First-principles data

With DD-RSH-CAM, we obtain for interstitial Mo in zinc-blende InP [F-43m] (remark: a lower state may be missing; less sure for a partly filled d or f shell; a charge may not be stable; this method missed its lab check) a trap level Et − Ev (3+/2+) of 0.18 eV and a trap depth Ec − Et (3+/2+) of 1.28 eV. Calculations on Lu incorporated on the Hf sublattice in monoclinic hafnium oxide (M_tot = 1 μ_B at q = 0, M_tot = 0 μ_B at q = -1) with DD-r2SCAN (remark: the same atoms are lower as another defect; the host itself traps this carrier about as well) yield an acceptor ionization energy (0/1-) of 0.99 eV and a trap depth Ec − Et (0/1-) of 5.59 eV. Calculations on Cl incorporated on the As sublattice in CuAu-I Ga0.5Al0.5As (alloy with an ordered atomic arrangement) with r2SCAN with HSE06 band edges yield a trap level Et − Ev (2+/0) of 1.24 eV and a trap depth Ec − Et (2+/0) of 0.61 eV. With DD-RSH-CAM, we obtain for N incorporated on the O sublattice in magnesium aluminate spinel (remark: an unsure finite-size correction; the carriers may be the host's own; a charge may not be stable; the host's gap may be too wide; this method missed its lab check) a trap level Et − Ev (5+/4+) of 0.88 eV and a trap depth Ec − Et (5+/4+) of 8.35 eV. With DFT-r2SCAN, we obtain for Y incorporated on the Hf sublattice in ordered Hf0.5Zr0.5O2 [Pc] (total spin moment of 2 μB in the +1 charge state and 1 μB in the 0 charge state, with a metastable structure in the 0 charge state) (remark: the same atoms are lower as another defect; one charge would lose its carrier to a band; the host itself traps this carrier about as well; this method missed its lab check) a trap level Et − Ev (1+/0) of -0.05 eV and a donor ionization energy (1+/0) of 4.52 eV. Calculations on S-substitutional Se in freestanding ML GaS with r2SCAN+rVV10+SOC (remark: such values missed their lab check) yield a trap level Et − Ev (0/2-) of 3.56 eV, a trap depth Ec − Et (0/2-) of -0.76 eV and a Fermi-level position of the 0/-2 charge-state transition, with the vacuum level as zero of -2.93 eV. Calculations on the Mg interstitial in cubic gallium phosphide with DFT-HSE06 (remark: a lower state may be missing; this method missed its lab check) yield a trap level Et − Ev (2+/0) of 1.78 eV and a trap depth Ec − Et (2+/0) of 0.48 eV. With DFT-r2SCAN, we obtain for P incorporated on the Si sublattice in HfSiO4 (hafnium silicate) [I41/amd] (M_tot = 1 μ_B at q = -2, M_tot = 0 μ_B at q = -3) (remark: one charge is never the lowest (negative U); it has rearranged away from the named sites; this method missed its lab check) a trap level Et − Ev (2-/3-) of 5.02 eV and a trap depth Ec − Et (2-/3-) of 0.98 eV. Calculations on a vacancy–vacancy defect pair (V_O–V_Zn) in InGaZnO4 (IGZO) [P2/m] (cation-ordered cell, minimum-energy defect configuration for every charge state) with HSEsol (remark: not checked against measurements) yield a trap level Et − Ev (1+/0) of 0.47 eV, a pressure coefficient of the (+1/0) charge transition level with respect to the valence band edge of -7 meV/GPa and a pressure coefficient of the (+1/0) transition level relative to the conduction band, as depth below the CBM of 29 meV/GPa. With r2SCAN+rVV10+SOC, we obtain for substitutional Mo on the Se site in freestanding 2H-WSe2 monolayer (remark: such values missed their lab check) a trap level Et − Ev (1+/0) of -0.03 eV, a donor ionization energy (1+/0) of 1.44 eV, a Fermi-level position of the +1/0 charge-state transition, with the vacuum level as zero of -5.12 eV, an acceptor ionization energy (0/1-) of 1.06 eV, a trap depth Ec − Et (0/1-) of 0.35 eV and a Fermi-level position of the 0/-1 charge-state transition, with the vacuum level as zero of -4.03 eV. Calculations on Cu incorporated on the Al sublattice in corundum (alumina) with G0W0 from r2SCAN + r2SCAN relaxation energies (remark: less sure for a partly filled d or f shell; the carriers may be the host's own; a charge may not be stable; the host's gap may be too narrow; a doubtful quasiparticle; not converged with the cell's size; not checked against measurements) yield a trap level Et − Ev (2+/1+) of 0.80 eV. With DD-RSH-CAM + a hydrogenic model with r2SCAN's band mass, we obtain for Gd incorporated on the Sn sublattice in romarchite (tin monoxide) (remark: an unsure finite-size correction; the host's gap may be too wide; this method missed its lab check; 4f levels left out) a trap level Et − Ev (1+/0) of 0.49 eV and a donor ionization energy (1+/0) of 0.01 eV. With r2SCAN+rVV10 on r2SCAN geometries, we obtain for an Ir-atom interstitial in amorphous SiCN:H film material with hydrogen concentration of 39 at.% (mean over the most stable site of each cell) (remark: not checked against measurements; the glass is a bond-switching model; inside a band) a trap level Et − Ev (3+/1+) of -0.46 eV. With dielectric-dependent range-separated hybrid r2SCAN, we obtain for Te on Se's site in free-standing monolayer 1T-ZrSe2 (remark: no stable state was found at the charge between them; a charge is only barely stable; such values missed their lab check) a trap level Et − Ev (2+/0) of 0.05 eV, a trap depth Ec − Et (2+/0) of 1.77 eV and a Fermi-level position of the +2/0 charge-state transition, with the vacuum level as zero of -6.45 eV. With DFT-r2SCAN, we obtain for substitutional Ni in diamond (carbon) (M_tot = 0 μ_B at q = +2, M_tot = 1 μ_B at q = +1) (remark: this method missed its lab check) a trap level Et − Ev (2+/1+) of 0.04 eV and a trap depth Ec − Et (2+/1+) of 4.32 eV. With DD-r2SCAN, we obtain for a vacancy–H defect pair (V_Si–H_i) in zinc-blende Si0.5Ge0.5 (chemically ordered alloy, most stable configuration at every charge state) (remark: the spin is unsure; not checked against measurements) an acceptor ionization energy (0/1-) of 0.41 eV, a pressure coefficient of the (0/-1) charge transition level with respect to the valence band edge of -1 meV/GPa and a pressure coefficient of the (0/-1) transition level relative to the conduction band, as depth below the CBM of -15 meV/GPa. With DFT-HSE06, we obtain for Mn on Si's site in α-Si3N4 [P31c] (on the 6c site with 4 N neighbours at a mean 1.74 Å) (remark: less sure for a partly filled d or f shell; the host's gap may be too narrow; this method missed its lab check) a trap level Et − Ev (1+/0) of 0.84 eV, a donor ionization energy (1+/0) of 5.29 eV, an acceptor ionization energy (0/1-) of 1.87 eV, a trap depth Ec − Et (0/1-) of 4.27 eV, a trap level Et − Ev (1-/2-) of 3.31 eV and a trap depth Ec − Et (1-/2-) of 2.82 eV. Calculations on substitutional As in diamond cubic silicon with DD-RSH-CAM (remark: a less sure level; may be too deep; this method missed its lab check) yield a trap level Et − Ev (1+/0) of 1.04 eV and a donor ionization energy (1+/0) of 0.05 eV. In experiments on Si (Fd-3m), the defect level below the conduction band is 0.054 eV (for As, donor, shallow). In experiments on Si (diamond, Fd-3m), the defect level below the conduction band is 0.054 eV (for As, donor). Calculations on the Mn interstitial in m-zirconia with DD-RSH-CAM (remark: a lower state may be missing; less sure for a partly filled d or f shell; this method missed its lab check) yield an acceptor ionization energy (0/1-) of 5.68 eV and a trap depth Ec − Et (0/1-) of 0.61 eV. With dielectric-dependent range-separated hybrid r2SCAN, we obtain for freestanding monolayer h-BN with Mg substituted at the B site (remark: such values missed their lab check) a trap level Et − Ev (1+/0) of 1.17 eV, a Fermi-level position of the +1/0 charge-state transition, with the vacuum level as zero of -6.68 eV, an acceptor ionization energy (0/1-) of 3.15 eV and a Fermi-level position of the 0/-1 charge-state transition, with the vacuum level as zero of -4.69 eV. Calculations on an O self-interstitial in α-quartz silica (total spin moment of 1 μB in the -1 charge state and 0 μB in the -2 charge state, with a metastable structure in the -2 charge state) with DFT-r2SCAN (remark: this method missed its lab check) yield a trap level Et − Ev (1-/2-) of 3.95 eV and a trap depth Ec − Et (1-/2-) of 2.66 eV. With G0W0 from r2SCAN + r2SCAN relaxation energies, we obtain for N incorporated on the O sublattice in anatase titanium dioxide [I41/amd] (remark: an unsure finite-size correction; the host's gap is unsure; not converged with the cell's size; not checked against measurements) a trap level Et − Ev (5+/4+) of 1.57 eV. With r2SCAN with HSE06 band edges + a hydrogenic model with r2SCAN's band mass, we obtain for Si incorporated on the Y sublattice in Al3YN4 [Cm] (alloy with an ordered atomic arrangement) (remark: the host's gap may be too narrow; this method missed its lab check) a trap level Et − Ev (1+/0) of 3.67 eV and a donor ionization energy (1+/0) of 0.04 eV. With DFT-r2SCAN, we obtain for a-InGaZnO (In:Ga:Zn = 3:1:2) with one O atom replaced by N (O site, first-shell In at 2.10, 2.18, 2.21 and 2.27 Å in the undefected cell) (remark: a learned potential made the glass; not checked against measurements, and a related check on crystals missed; one site in one model; includes a lasting rearrangement of the glass) a trap level Et − Ev (1+/1-) of 0.73 eV.